Calculated properties

Q: What does r2SCAN meta-GGA give for SnInAg2Sr (space group Imm2)?
A: The wavelength of the reflectance dip is 660 nm and the dip reflectivity R_dip is 46 %.

Task: estimate the r2SCAN+rVV10 result for SrGeBi (space group Cmcm).
Answer: wavelength of the reflectance dip 510 nm and dip reflectivity R_dip 41 %

Task: estimate the r2SCAN meta-GGA result for ScY3Ca3S8 (space group R-3m).
Answer: wavelength of the reflectance dip 740 nm and dip reflectivity R_dip 2 %

Q: What does r2SCAN+U give for Mn2La2SrO7 (space group I4/mmm)?
A: The wavelength of the reflectance dip is 550 nm and the dip reflectivity R_dip is 7 %.

Q: What does r2SCAN meta-GGA give for CoTi2 (space group Cmcm)?
A: The wavelength of the reflectance dip is 520 nm and the dip reflectivity R_dip is 53 %.

Task: estimate the r2SCAN meta-GGA result for Al2Zn15Ca2 (space group R-3m).
Answer: wavelength of the reflectance dip 690 nm and dip reflectivity R_dip 66 %

Task: estimate the r2SCAN meta-GGA result for Al4Zn4Mg5 (space group I4/m).
Answer: wavelength of the reflectance dip 620 nm and dip reflectivity R_dip 79 %

Q: What does r2SCAN meta-GGA give for GaMnV4 (space group P4/mmm)?
A: The wavelength of the reflectance dip is 460 nm and the dip reflectivity R_dip is 53 %.

Q: What does r2SCAN meta-GGA give for SnCu2Y2 (space group P4/mbm)?
A: The wavelength of the reflectance dip is 440 nm and the dip reflectivity R_dip is 47 %.

Q: What does r2SCAN meta-GGA give for ZrAgAl2 (space group P4/mmm)?
A: The wavelength of the reflectance dip is 600 nm and the dip reflectivity R_dip is 42 %.

Q: What does r2SCAN meta-GGA give for CoMgP (space group P4/nmm)?
A: The wavelength of the reflectance dip is 560 nm and the dip reflectivity R_dip is 32 %.

Task: estimate the r2SCAN meta-GGA result for GaZrSi (space group Cmcm).
Answer: wavelength of the reflectance dip 720 nm and dip reflectivity R_dip 44 %

Q: What does r2SCAN meta-GGA give for In2RhLi (space group Fm-3m)?
A: The wavelength of the reflectance dip is 520 nm and the dip reflectivity R_dip is 40 %.

Q: What does r2SCAN meta-GGA give for GaPt2La2 (space group Cmmm)?
A: The wavelength of the reflectance dip is 510 nm and the dip reflectivity R_dip is 42 %.

Q: What does r2SCAN meta-GGA give for SnY2CaC (space group P4/mmm)?
A: The wavelength of the reflectance dip is 470 nm and the dip reflectivity R_dip is 39 %.

Q: What does r2SCAN meta-GGA give for Zr2Rh4Pd2B (space group I4/mmm)?
A: The wavelength of the reflectance dip is 580 nm and the dip reflectivity R_dip is 53 %.

Q: What does r2SCAN meta-GGA give for AuAgMg6 (space group P-6m2)?
A: The wavelength of the reflectance dip is 510 nm and the dip reflectivity R_dip is 70 %.

Q: What does r2SCAN+rVV10 give for RhCa2Sb2 (space group C2/m)?
A: The wavelength of the reflectance dip is 660 nm and the dip reflectivity R_dip is 38 %.

Q: What does r2SCAN meta-GGA give for Rh4La2LiAs3 (space group P-4m2)?
A: The wavelength of the reflectance dip is 550 nm and the dip reflectivity R_dip is 45 %.

Task: estimate the r2SCAN meta-GGA result for La5Pt4Au (space group Immm).
Answer: wavelength of the reflectance dip 480 nm and dip reflectivity R_dip 11 %

Q: What does r2SCAN+rVV10 give for CuRhSr2 (space group R3m)?
A: The wavelength of the reflectance dip is 700 nm and the dip reflectivity R_dip is 44 %.

Task: estimate the r2SCAN+rVV10 result for Sc6YTe8 (space group Fm-3m).
Answer: wavelength of the reflectance dip 400 nm and dip reflectivity R_dip 24 %

Task: estimate the r2SCAN+rVV10 result for AlYC (space group Cmcm).
Answer: wavelength of the reflectance dip 490 nm and dip reflectivity R_dip 39 %

Q: What does r2SCAN meta-GGA give for Au2PdSr2Ba2 (space group C2/m)?
A: The wavelength of the reflectance dip is 450 nm and the dip reflectivity R_dip is 26 %.